With HSE06, we obtain for SnBaLi2STeSe2 (space group Cm) a formation energy per atom of -1.26 eV/atom.
Calculations on Ti2Nb2C3 (space group C2/m) with r²SCAN yield a formation energy per atom of -0.87 eV/atom.
Calculations on TiMg8Si3O16 (space group Pm) with PBEsol yield a formation energy per atom of -2.93 eV/atom.
With PBEsol, we obtain for ordered Mg0.25Cd0.25Zn0.5O (space group Cmmm) a formation energy per atom of -1.59 eV/atom.
With SevenNet-0 (machine-learned potential), we obtain for NbScF8 (space group Amm2) a formation energy per atom of -3.25 eV/atom.
With r²SCAN, we obtain for Zn2SrF6 (space group C2/m) a formation energy per atom of -3.12 eV/atom.
Calculations on InNiCo2 (space group P4/mmm) with HSE06 yield a formation energy per atom of -0.09 eV/atom.
With PBEsol, we obtain for Sc2O3 (space group R-3c) a formation energy per atom of -3.63 eV/atom. In the lab, Sc2O3 (cubic, Ia-3) shows a formation enthalpy of -3.957 eV/atom.
With PBEsol, we obtain for PbCdP2 (space group P-4m2) a formation energy per atom of 0.13 eV/atom.
Calculations on ZrGeO4 (space group P-4m2) with SCAN (remark: doubtful: it includes the strain energy of another functional's geometry) yield a formation energy per atom of -2.57 eV/atom.
With SevenNet-l3i5 (machine-learned potential), we obtain for Ru4PtRh3Co6 (space group Pm) a formation energy per atom of 0.12 eV/atom.
Calculations on EuPd3B (space group Pm-3m) with r²SCAN yield a formation energy per atom of -0.53 eV/atom.
Calculations on RbTlZn2P2 (space group P-3m1) with LDA yield a formation energy per atom of -0.24 eV/atom.
With r²SCAN, we obtain for RuTiBaO6 (space group P-31c) a formation energy per atom of -2.32 eV/atom.
Calculations on V2NbMoC3 (space group R3m) with RPA@r²SCAN yield a formation energy per atom of -0.38 eV/atom.
Calculations on Sc2Al3P3S3 (space group Pmm2) with N12 yield a formation energy per atom of -0.90 eV/atom.
Calculations on Al5NiCu4 (space group P4/mmm) with MS1 (remark: doubtful: it includes the strain energy of another functional's geometry) yield a formation energy per atom of -0.34 eV/atom.
With PBEsol+D3, we obtain for Li3Cu3P2S8 (space group P1) (remark: doubtful: it includes the strain energy of another functional's geometry) a formation energy per atom of -0.76 eV/atom.
Calculations on Ga8YSr (space group C2/m) with r²SCAN (remark: doubtful: it includes the strain energy of another functional's geometry) yield a formation energy per atom of -0.44 eV/atom.
With MACE-MPA-0 (machine-learned potential), we obtain for TiPtGeSi (space group P4mm) a formation energy per atom of -0.52 eV/atom.
With r²SCAN, we obtain for ordered CdS0.5Se0.25Te0.25 (space group R3m) a formation energy per atom of -0.58 eV/atom.
Calculations on CdCu2SiO2Te2 (space group C2) with LAK (remark: doubtful: it includes the strain energy of another functional's geometry) yield a formation energy per atom of -0.88 eV/atom.
With PET-OMat-S (machine-learned potential), we obtain for MnPt4Zn (space group P4/mmm) (remark: not the ground state) a formation energy per atom of -0.36 eV/atom.
Calculations on Sn3Ge2SiN8 (space group R3m) with SevenNet-0 (machine-learned potential) yield a formation energy per atom of 0.03 eV/atom.
Calculations on C8H7BrSe2 (space group P-1) with LDA (remark: doubtful: it includes the strain energy of another functional's geometry) yield a formation energy per atom of 0.08 eV/atom.
With WC, we obtain for CoMgGe (space group P4/nmm) (remark: doubtful: it includes the strain energy of another functional's geometry) a formation energy per atom of -0.33 eV/atom.
Calculations on AlPu (space group P4/mmm) with PBEsol+D3(BJ)-ATM yield a formation energy per atom of -0.26 eV/atom.
Calculations on In4SnTe4 (space group Pa-3) with r²SCAN yield a formation energy per atom of -0.40 eV/atom.
With MACE-MPA-0 (machine-learned potential), we obtain for Pb2ScLiO6 (space group P-31m) a formation energy per atom of -1.73 eV/atom.
Calculations on Mn12La (space group I4/mmm) with PBEsol (remark: doubtful) yield a formation energy per atom of 0.05 eV/atom.
Calculations on NbNi3 (space group P63/mmc) with r²SCAN yield a formation energy per atom of -0.27 eV/atom. Experiment gives NbNi3 (δ) a formation enthalpy of -130 kJ/mol.
Calculations on Zn2OSe (space group P4/nmm) with MS1 yield a formation energy per atom of -0.78 eV/atom.